Within harmonic transition-state theory on rev-vdW-DF2, the reaction Ni(iPr-dad)2* → Ni(CH3CH(CH3)NCHCHNC(CH3)CH3)(iPr-dad)* + H* on Ni/Si-terminated NiSi(111) precovered with 2.6 Si per nm² (1.54 nm² cell, iPr-dad: 1,4-diisopropyl-1,4-diazabutadiene) (remark: this method missed its lab check on clean surfaces' barriers; DFT didn't follow the whole path; may be too fast, as any rise to the separated fragments isn't counted) is found to have a log₁₀ of the forward rate constant k_f (s⁻¹) at 200 °C of 8.6, a log₁₀ of the forward rate constant k_f (s⁻¹) at 300 °C of 9.4, a log₁₀ of the forward rate constant k_f (s⁻¹) at 400 °C of 9.9 and a log10 of the reaction probability per gas-surface collision at 300 °C of 0.0.
Within PBEsol on r2SCAN+rVV10 geometries, (001)-oriented polar orthorhombic Hf0.5Zr0.5O2 (space group Pca2_1) between short-circuited tantalum-terminated TaN(111) electrodes (8 cation planes thick, ordered alloy, rock-salt TaN strained to fit the film, abrupt single-domain model, polarization counted from cubic fluorite, with 1 O added for each outermost cation at its top interface, polarized toward the top interface) (remark: not checked against measurements; an electrode reconstructed) is found to have an out-of-plane E-field in the film (negative if depolarizing) of -1.1 MV/cm.
Within HISS, an As vacancy with added H near the interface of Al2O3 on In-terminated InAs(001) (2.0 Å into the InAs from interface 1, the upper cation-terminated (001) face of InAs against Al2O3) (remark: one site in one model; shallow levels aren't counted; includes a wider rearrangement of the stack; its depth differs with its charge) is found to have an equilibrium defect charge state across the full band gap of InAs of 2 e.
Ruthenium interstitial migration in hexagonal Ti (P6_3/mmc, no. 194) was studied in PBEsol on r2SCAN geometries (remark: the same calculation in r2SCAN missed its lab check), where its height of the highest saddle point above the substitutional configuration of the diffusing atom equals 1.57 eV.
Within HSE06 on r2SCAN geometries, the 24 In atoms in indium gallium oxide (amorphous, 1 In per 2 Ga) (defect-free, quenched sample 6) (remark: such values missed their lab check, which had only other elements; a learned potential made the glass) is found to have a ¹¹⁵In C_Q magnitude averaged over all sites of 222 MHz, an average absolute nuclear quadrupole coupling constant (C_Q) of ¹¹⁵In for the 9 sites with 5-fold oxygen coordination of 269 MHz and an average absolute nuclear quadrupole coupling constant (C_Q) of ¹¹⁵In for the 14 sites with 6-fold oxygen coordination of 202 MHz.
Within LC-ωPBE-D3(BJ)/SMD//B3LYP-D4, the aqueous cleavage of the Si-N bond of Si(NH2)2F-N(SiH3)2 (a cluster model of silicon nitride) by water (helped by NH3) (3 further explicit waters, etchant at 1 mol/L, associative path) (remark: this method missed its lab check; in ωB97M-V/SMD it lies below a neighboring minimum, so is no barrier from that side) is found to have a ΔG of TS2 vs. separated reactants (H transfer, 25 °C) of 30.9 kJ mol⁻¹, a free energy of the H-transfer transition state TS3 relative to the isolated reactants at 25 °C of 14.4 kJ mol⁻¹, a TS4 Gibbs energy ΔG referenced to the separate reactants at 25 °C (transfer of hydrogen) of 25.7 kJ mol⁻¹ and a Gibbs energy of the sixth transition state relative to the separated reactants, H transfer, 25 °C of 19.0 kJ mol⁻¹.
An O atom (neighbours Ga at 1.84 Å (which has 5 O), Zn at 1.88 Å (4 O), Zn at 1.94 Å (4 O); 2.76 Å from the defect) at an O vacancy holding one H (charge +1; as H on metal; the missing O was bonded to 1 In, 1 Ga and 1 Zn; nearest metals Zn at 1.9 Å, In at 2.2 Å, In at 3.0 Å, Zn at 3.1 Å and Zn at 3.1 Å) in amorphous In-Ga-Zn-O (In:Ga:Zn = 2:1:3) was studied in LAK ΔSCF on r2SCAN geometries (remark: not checked against measurements; a learned potential made the glass; includes a lasting rearrangement of the glass; without the cell's charged background, about 0.2 eV higher per unit of positive charge), where its O 1s chemical shift in binding energy, referenced to the average of all O sites in the defect-free film equals -0.77 eV.
Within RPBE on rescaled r2SCAN geometries, phosphorus interstitial migration in orthorhombic RhSi (Pnma, no. 62) (at rest P takes a site of Si and pushes that atom out) (remark: not checked against measurements; the lowest interstitial has a host atom off its site, which may take a high barrier to reach; in the undisturbed crystal it would dissolve less, bind to vacancies more strongly and perhaps move faster; one hop wasn't confirmed by a DFT saddle, so a barrier may be higher; reaching this path from the most stable site may cost more) is found to have an E_m along [010] (no ZPE) of 0.84 eV and an energy barrier for [010] diffusion with zero-point vibrational energy from r2SCAN of 0.83 eV.
Within r2SCAN + one-dimensional multiphonon theory with HSE06 coupling, F on O's site next to Sn on Si's site in alpha-quartz SiO2 (P3221) (net spin 1 μB at charge 0 and 0 μB at charge -1, in a metastable form at charge -1) (remark: it has rearranged away from the named sites; such values missed their lab check badly, and real capture can be far faster) is found to have a σ_n (direct multiphonon, 300 K, q = 0) of 5.3e-19 cm².
Within transition-state theory on PBEsol with r2SCAN+rVV10's prefactor, a lone Cu adatom at a square-microfaceted A step on Re(0001) (remark: the same calculation in r2SCAN+rVV10 missed its lab check on barriers) is found to have a step-edge diffusion hop rate per path along the lower side of the step at 25 °C of 61 s⁻¹, a step-edge diffusion hop rate per path along the lower side of the step at 100 °C of 10000 s⁻¹, a step-edge diffusion hop rate per path along the lower side of the step at 250 °C of 3.4e+06 s⁻¹ and a step-edge diffusion hop rate per path along the lower side of the step at 400 °C of 8.5e+07 s⁻¹.
Within DFT-HSE06, a platinum–tin defect pair (Pt_Si–Sn_Si) in c-Si (in its lowest form at each charge) is found to have a shift of the defect formation energy on -1.5% hydrostatic volume change, q = -1, Fermi level pinned at the valence band maximum of 90 meV, a shift of the defect formation energy on +1.5% hydrostatic volume change, q = -1, Fermi level pinned at the valence band maximum of -89 meV, a change in defect formation energy at +2% biaxial strain in the (001) plane, most favorable orientation, charge state -1, Fermi level at the VBM of -507 meV, a strain-induced shift in formation energy for the lowest-energy defect orientation, uniaxial stress along [110], -1% strain, q = -1, E_F = E_VBM of -106 meV and a strain-induced shift in formation energy for the lowest-energy defect orientation, uniaxial stress along [110], +1% strain, q = -1, E_F = E_VBM of -173 meV.
Bi at the coincidence interface of Cu(001) with TiN(001) (substituting on the most open Cu site, one solute atom per 0.83 nm², matched at 13:9 surface cells, rotated by 33.7°, TiN strained by 1.5% and 1.5%) was studied in DFT-r2SCAN (remark: not checked against measurements; an idealized interface, with no sites tried inside the TiN), where its impurity segregation energy with respect to the substitutional position in bulk Cu (negative = attractive) equals -1.29 eV.
substitutional Cl at the O site in a-InGaZnO with In:Ga:Zn = 3:2:1 was studied in HSE06 (relaxed in HSE06) (remark: a learned potential made the glass; not checked against measurements; a lower hop is often missed; one hop doesn't show how mobile it is; the sites that gave a value needn't be typical), where its standard deviation over sites of the lowest single-hop barrier for Cl migration, charge +1 equals 1.13 eV.
the oxidation of the Si-Si bond in the silicon cluster model SiH(SiH3)2-SiH3 by H2O2 in aqueous solution (2 further explicit waters, etchant at 1 mol/L, multistep oxidation) was studied in r2SCAN-D4/SMD//B3LYP-D4 (remark: this method missed its lab check), where its G_rel of the reactant complex (RC) at 25 °C, with the infinitely separated reactants set to zero equals 27.7 kJ mol⁻¹, its ΔG_TS1 relative to the sum of the isolated reactants (Si–O bond making, T = 25 °C) equals 120.5 kJ mol⁻¹, its ΔG(INT) vs. separated reactants (bond intact, 25 °C) equals 98.1 kJ mol⁻¹, its Gibbs energy at 25 °C of the second activated complex (formation of Si–O, scission of Si–Si and O–O, transfer of hydrogen) taking the separated reactants as zero equals 91.3 kJ mol⁻¹ and its ΔG_PC relative to isolated reactants (T = 25 °C) equals -440.8 kJ mol⁻¹.
The band of the N-C stretch of CH2 bonded to C and N (mixed with the N-C stretch of CH3 bonded to N; 2 modes per cell) at the reacting site after the step N-H* + Hf(NEtMe)4 → N-Hf(NEtMe)3* + HNEtMe on NH2/H-terminated AlN(10-10) (one NH2 on each surface Al, one H on each surface N) (0.9 nm² cell) was studied in rev-vdW-DF2 (remark: the product may have lower forms), where its harmonic freq. (intensity-weighted avg.) equals 1129 cm^-1.
Within harmonic transition-state theory on RPBE//rev-vdW-DF2, the reaction CH2NH* → CH2N* + H* on Sc/Si-terminated ScSi(010) (axes c < a < b) is found to have a log₁₀ of the forward rate constant k_f (s⁻¹) at 200 °C of 2.3, a log₁₀ of the forward rate constant k_f (s⁻¹) at 300 °C of 4.2, a log₁₀ of the forward rate constant k_f (s⁻¹) at 400 °C of 5.6, a log10 k_b (s⁻¹ per site, unit coverages) at 300 °C of 1.6 and a log10 of the reaction probability per gas-surface collision at 300 °C of -2.6.
SiH2I on the Si-terminated tetragonal WSi2(112) surface at an initial I coverage of 5.6 atoms/nm² (1.24 nm² cell) was studied in optB88-vdW//rev-vdW-DF2 (remark: the same calculation in rev-vdW-DF2 missed its lab check on clean surfaces; the surface itself rearranges; the layer rearranges into a higher form than its reference, and a lower one may exist; an adsorbed state may be short-lived; the layer has a lower arrangement that the search missed; may include a further rebuilding of the surface), where its ΔE_form with SiH4, HI and H2 gases as the energy reference equals -0.76 eV and its adsorption energy relative to that on the clean surface (positive = destabilized) equals 1.04 eV.
Within r2SCAN+rVV10, the reaction OH* + CF3COOH → O2CCF3* + H2O (surface group's replacement) on hydroxylated bixbyite Y2O3(111), with 3.1 bridging OH per nm² (1.94 nm² cell) (remark: not checked against measurements) is found to have a ΔE_rxn from the separated reactants to the separated products of -1.27 eV.
Within DD-RSH-CAM, interstitial Ru in MgZnSe2 (P-4m2) (an ordered alloy) (remark: a lower state may be missing; this method missed its lab check on levels) is found to have a zero-phonon line (ZPL) for electron capture at q = +2 of 2.25 eV, a Franck–Condon relaxation energy on electron trapping by the +2 charge state of 0.62 eV, a mean phonon energy ħω for electron capture at q = +2 of 22 meV, a lower-bound Huang-Rhys factor for capture of an electron by the defect with charge +2 of 28.5, a classical barrier height E_b for radiationless electron capture at defect charge +2 of 1.06 eV and a peak photon energy emitted if electron capture by the +2 charge state is radiative of 1.63 eV.
A manganese–hydrogen defect pair (Mn_Ga–H_i) in wurtzite GaN (P6_3mc, no. 186) (net spin 4 μB at charge +1 and 5 μB at charge 0) was studied in DD-r2SCAN (remark: from an extrapolated curve; such barriers missed their lab check, and real ones can be far lower), where its classical hole-capture energy barrier from the crossing of the configuration-coordinate curves, initial charge 0 equals 0.15 eV.
Within rev-vdW-DF2 on r2SCAN+rVV10 geometries, one CH4 molecule in non-crystalline GeSe2 (at one cell's bottleneck, centred 1.84 Å from the nearest atom of the undisturbed glass, closest contact H to Se 2.52 Å) (remark: not checked against measurements; a learned potential made the glass; the gas only turns or shifts at the saddle; the barrier is only a lower bound for its path; a lower path may be missing; counted from a lower form of the glass) is found to have a migration energy E_m (deepest site to the peak of the lowest-barrier path across the glass) of 1.16 eV.
the H-transfer step from adsorbed CH3C(O)2CHC(CH2)O to the Ir(100) surface, CH3C(O)2CHC(CH2)O* → CH3C(O)2CHC(CH)O* + H* was studied in r2SCAN+rVV10//rev-vdW-DF2 (remark: not checked against measurements), where its reaction energy for separately adsorbed reactants and products equals -0.03 eV.
A tantalum–hydrogen defect pair (Ta_Hf–H_i) in polar orthorhombic HfO2 (Pca2_1, no. 29) (charge 0, C1 symmetry, local vibrational mode: the highest of 3, mainly a stretch of Ta-H) was studied in HSE06 at r2SCAN's lattice, where its harmonic vibrational frequency equals 1839 cm^-1.
Within r2SCAN ΔSCF, Al on Si's site next to F on O's site in HfSiO4 (I41/amd) (charge 0, atom: F with 1 Al at 1.76 Å and 2 Hf at 2.18 to 2.43 Å, part of the defect) (remark: such values missed their lab check, which had only other elements) is found to have a F 1s BE shift referenced to the fluorine-on-oxygen defect with charge +1 of -1.15 eV, an initial-state contribution to the F 1s core-level shift relative to substitutional F on the O site in charge state +1 of -1.16 eV and a final-state relaxation contribution to the F 1s BE shift (reference: F on the O sublattice at charge +1) of 0.01 eV.
An ordered monolayer of the carboxylic acid C7H6O2 (R-COOH → RCOO* + ½ H2, R = phenyl) on clean Ag(111) (3.47 molecules per nm², 1 per cell) was studied in rev-vdW-DF2, where its mean count of surface attachment bonds equals 3 per molecule and its mean bonding distance between oxygen in the molecule and silver in the surface equals 2.36 Å.
interstitial H in amorphous In-Al-Zn-O with an In:Al:Zn atomic ratio of 3:1:2 (154-atom sample no. 6) was studied in r2SCAN + transition-state theory (remark: a learned potential made the glass; the activation energy is too high, to judge by measurements on In-Ga-Zn oxides), where its log10 diffusion coefficient (cm²/s) of the defect with charge +1 at T = 100 °C equals -16.0, its log10 diffusion coefficient (cm²/s) of the defect with charge +1 at T = 200 °C equals -12.9, its log10 diffusion coefficient (cm²/s) of the defect with charge +1 at T = 300 °C equals -10.9 and its log10 diffusion coefficient (cm²/s) of the defect with charge +1 at T = 400 °C equals -9.5.
Within r2SCAN+rVV10, initially bare diamond(100), with symmetric dimers (2×1), after adsorbing 4.0 HF per nm² (1.01 nm² cell) (remark: from a provisional projection; r2SCAN+rVV10's magnetism here may be an artefact) is found to have a mean ICOHP for H-C pairs where the added H binds to 1 C of -8.31 eV and an average H–C ICOBI of added H atoms coordinated to 1 C of 0.90.
Within r2SCAN+rVV10, wurtzite-structure GaN containing 25 at.% beryllium and 25 at.% zirconium relative to total cations (stress-free, one quasi-random Ga24Be12Zr12N48 cell) is found to have an average Z*_Born(Ga) for directions perpendicular to c of 2.71 e, a mean Z*_33 of Ga (3 ∥ c) of 2.83 e, an average Z*_Born(Be) for directions perpendicular to c of 1.91 e, a mean Z*_33 of Be (3 ∥ c) of 1.82 e, an average Z*_Born(Zr) for directions perpendicular to c of 4.00 e and a mean Z*_33 of Zr (3 ∥ c) of 4.69 e.
Within ωB97X-D3(BJ), the gas-phase ligand exchange Pt(CH3)2(cod) + TiCl4 ⟶ Pt(CH3)Cl(cod) + Ti(CH3)Cl3 (cod: 1,5-cyclooctadiene) is found to have a first reactant's reacting Pt–C bond length of 2.06 Å, a MBO(Pt–C) for the reacting bond in the first reactant of 0.93, a Hirshfeld charge of Pt in the first reactant of 0.36 e, a bond distance d(Ti–Cl) (reactant 2, reacting bond) of 2.16 Å, a Ti–Cl Mayer bond order in the second reactant (reacting bond) of 1.20 and a Ti Hirshfeld charge (reactant 2) of 0.42 e.
Within HSE06 on r2SCAN geometries, an O atom (bonded to 4 Zn; 3.44 Å from the defect) at an O vacancy holding two H (charge +2; as one H on metal and a hydroxyl; the missing O was bonded to 4 Zn; nearest metals Zn at 1.9 Å, Zn at 2.0 Å, Zn at 2.4 Å, Zn at 2.7 Å and Zn at 3.5 Å) in gallium zinc oxide (amorphous, 1 Ga per 5 Zn) (remark: such values missed their lab check; a learned potential made the glass) is found to have a ¹⁷O quadrupole coupling C_Q (eQV_zz/h) of -2.66 MHz.
A freestanding 1.1-nm-thick (110)-oriented thin film of cubic Ni (Fm-3m, no. 225) (9 atomic layers, 300 K, current along [001]) was studied in RPBE on rescaled PBEsol geometries (remark: not checked against measurements), where its Sharvin conductance per unit width equals 19.2 G₀/nm, its ballistic conductance per unit cross-sectional area equals 1.31 ×10¹⁵ S/m², its ballistic conductance per unit area relative to bulk equals 0.745, its fraction of bulk conductivity at the same constant scattering time equals 0.663 and its G↑/(G↑ + G↓) in the ballistic limit (↑ = majority spin) equals 33 %.
Within BEEF-vdW + harmonic transition-state theory on rescaled rev-vdW-DF2 geometries and vibrations, outward diffusion of B at the Rh(100) surface (1.7 B atoms/nm², from its most stable site 2.15 to 4.3 Å deep to that up to 2.15 Å deep) (remark: not checked against measurements) is found to have a log₁₀(k/s⁻¹) at 200 °C of -6.1, a log₁₀(k/s⁻¹) at 300 °C of -2.7 and a log₁₀(k/s⁻¹) at 400 °C of -0.3.